Calculated properties

According to PET-MAD-S 1.6 (machine-learned potential), GaBPAs (space group R3m, #160) ((0001) plane strained biaxially by +2.4%) (remark: without LO-TO splitting) has an ω_max(Γ) of 693 cm-1.